Calculated properties

According to DFT-PBEsol, Be2AlGaSi2N6 (P1) has a cell volume per atom of 9.2 Å^3/atom.

At the DFT-PBEsol level, a ZrGeO4(110) slab (I4_1/amd, no. 141) (slab thickness = 4.7 Å) shows a theoretical VBM–CBM gap of 3.29 eV.

According to MACE-MPA-0 (machine-learned potential), Cr2WV (Fm-3m, no. 225) has a longitudinal acoustic velocity (polycrystalline average) of 6.558 km/s, a transverse sound velocity v_t of the polycrystalline aggregate of 3.093 km/s and an elastic-constant Debye temperature T_D of 437.7 K.

At the DFT-PBEsol level, Au substituting for Ag in stannite Ag2CdGeSe4 (I-42m) (1 in 10) shows a theoretical HOMO-LUMO gap of 0.000 eV.

At the DFT (LDA) level, a Bi2Ti2Sr2OF2(100) slab (I4/mmm, no. 139) (slab thickness = 6.1 Å) shows a vacuum work function of 2.55 eV.

At the HISS level, a FeTi4(100) slab (I4/m, no. 87) (slab thickness = 14.1 Å) shows a theoretical VBM–CBM gap of 0.00 eV.

At the DFT-HSE06 level, ordered Mg0.5Hg0.5S (R-3m, no. 166) shows a theoretical VBM–CBM gap of 2.62 eV.

According to DFT-PBEsol, a MgLiKO2(110) slab (C2/m, no. 12) (slab thickness = 9.5 Å) has an E_vac − E_CBM of 1.68 eV.